First-principles data

With PBEsol + Kubo-Greenwood, we obtain for antisite mixing between the sublattices of hexagonal Al3Ir in P63/mmc, #194 (LRO parameter 0.75, ordered = 1, random = 0, no phonons, orientation-averaged) (remark: not checked against measurements; the perfect host distorts too; the lattice partly rebuilt itself on relaxing) a residual electrical resistivity of 208 uOhm cm.
With PBEsol + Kubo-Greenwood, we obtain for randomly placed interstitial N atoms in Al3Sc in Pm-3m (12.0 per 100 lattice sites, atoms at rest, averaged over directions) (remark: not checked against measurements) a residual electrical resistivity of 103 uOhm cm and a residual resistivity per unit defect concentration of 8.6 μΩ cm per % of sites.
With LDA + Kubo-Greenwood on PBEsol geometries, we obtain for randomly placed Al vacancies in Ni2Al3 in P-3m1 (12.0 per 100 lattice sites, or 20% of the Al sites, atoms at rest, averaged over directions) (remark: not checked against measurements; the lattice partly rebuilt itself on relaxing; a cell changed shape, which a film might not allow) a residual electrical resistivity of 63.5 uOhm cm and a residual resistivity per unit defect concentration of 5.3 μΩ cm per % of sites.
With LDA + Kubo-Greenwood on PBEsol geometries, we obtain for randomly distributed Si_Mo substitutional defects in cubic trimolybdenum silicide in Pm-3n, #223 (8% of Mo sites, equivalent to 6.2 per 100 total lattice sites, no thermal vibrations, isotropic average) (remark: not checked against measurements) a residual electrical resistivity of 75.6 uOhm cm and a residual resistivity per unit defect concentration of 12 μΩ cm per % of sites.